Q: What does r²SCAN+D4+SOC give for the (110) surface of In2SbSe (P4/mmm) (14.8 Å film) (remark: doubtful: it includes the strain energy of another functional's geometry)?
A: The surface energy is 0.4 J/m².

Q: What does DFT-PBEsol give for the (11-20) surface of La2LuScO6 (P-6m2) (3.8 Å film)?
A: The surface energy is 1.0 J/m².

Task: estimate the hybrid DFT (HSE06) result for the (100) ScZrS surface (P4/nmm) (9.0-Å-thick slab) (remark: doubtful: it includes the strain energy of another functional's geometry).
Answer: surface energy 1.4 J/m²

Q: What does optB88-vdW give for the (001) surface of Ba2Si (Pnma) (10.0 Å film) (remark: doubtful: it includes the strain energy of another functional's geometry)?
A: The surface energy is 0.5 J/m².

Task: estimate the WC result for the (110) K$_3$NbSe$_2$Te$_2$ surface (Fmm2) (20.2-Å-thick slab) (remark: doubtful: it includes the strain energy of another functional's geometry).
Answer: surface energy 0.2 J/m²

Q: What does MACE-MPA-0 (machine-learned potential) give for the (010) Co$_3$PdNi surface (Cmcm) (11.2-Å-thick slab)?
A: The surface energy is 1.7 J/m².

Task: estimate the DFT-PBEsol result for the (11$\bar{2}$0) SrPtPdO$_6$ surface (P312) (5.2-Å-thick slab).
Answer: surface energy 1.2 J/m²

Q: What does DFT (r2SCAN) give for the (0001) Ga$_3$Bi surface (P6$_3$/mmc) (4.6-Å-thick slab)?
A: The surface energy is 0.5 J/m².

Task: estimate the MACE-MPA-0 (machine-learned potential) result for the (100) Cs$_2$SnCl$_3$Br surface (I4mm) (5.5-Å-thick slab).
Answer: surface energy 0.1 J/m²

Task: estimate the hybrid DFT (HSE06) result for the (10$\bar{1}$0) MgZn$_5$Se$_4$Te$_2$ surface (P31m) (12.4-Å-thick slab).
Answer: surface energy 0.3 J/m²

Task: estimate the hybrid DFT (HSE06) result for the (010) Ta$_2$Mo$_2$C$_3$ surface (C2/m) (7.7-Å-thick slab) (remark: doubtful: it includes the strain energy of another functional's geometry).
Answer: surface energy 3.4 J/m²

Task: estimate the DFT (r2SCAN) result for the (10$\bar{1}$0) Ti$_2$ZnN surface (P6$_3$/mmc) (10.3-Å-thick slab).
Answer: surface energy 2.3 J/m²

Q: What does AM05 give for the (101) surface of MnAl (I41/amd) (9.9 Å film) (remark: doubtful: it includes the strain energy of another functional's geometry)?
A: The surface energy is 2.7 J/m².

Task: estimate the DFT-PBEsol result for the (10$\bar{1}$0) Nb$_2$CuAl$_3$ surface (P6$_3$/mmc) (8.8-Å-thick slab).
Answer: surface energy 2.3 J/m²

Q: What does hybrid DFT (HSE06) give for the (100) Ru$_2$Co$_3$ surface (C2/m) (3.6-Å-thick slab) (remark: doubtful: it includes the strain energy of another functional's geometry)?
A: The surface energy is 2.2 J/m².

Task: estimate the hybrid DFT (HSE06) result for the (100) In$_3$Ga$_2$As$_2$Sb$_3$ surface (I$\bar{4}$m2) (8.7-Å-thick slab) (remark: doubtful: it includes the strain energy of another functional's geometry).
Answer: surface energy 0.4 J/m²

Task: estimate the DFT-PBEsol result for the (001) PtAg$_8$ surface (I4/mmm) (8.0-Å-thick slab).
Answer: surface energy 1.2 J/m²

Task: estimate the hybrid DFT (HSE06) result for the (010) Cd$_3$Se$_2$Te surface (Fdd2) (6.6-Å-thick slab).
Answer: surface energy 0.3 J/m²

Task: estimate the PET-OMat-S (machine-learned potential) result for the (100) surface of TiNb (P4/nmm) (13.0 Å film).
Answer: surface energy 1.8 J/m²

Q: What does PET-OMat-S (machine-learned potential) give for the (11$\bar{2}$0) Co$_4$PtNi surface (P6/mmm) (6.0-Å-thick slab)?
A: The surface energy is 2.0 J/m².

Task: estimate the HSE03+SOC result for the (100) NiBi surface (Cmcm) (7.4-Å-thick slab) (remark: doubtful: it includes the strain energy of another functional's geometry).
Answer: surface energy 0.7 J/m²

Task: estimate the DFT-PBEsol result for the (100) Pd$_2$PtGe$_2$ surface (Cmc2$_1$) (3.8-Å-thick slab).
Answer: surface energy 1.4 J/m²

Q: What does DFT-PBEsol give for the (110) V$_3$Rh$_2$Pt surface (P4/mmm) (3.8-Å-thick slab)?
A: The surface energy is 2.8 J/m².

Q: What does DFT-PBEsol give for the (110) surface of HfZr2TiN4 (P4mm) (11.2 Å film)?
A: The surface energy is 1.5 J/m².